Within DFT-PBEsol, Ti2Al3 (P4/m) (remark: without LO-TO splitting) is found to have a highest Γ-point phonon frequency of 345 1/cm.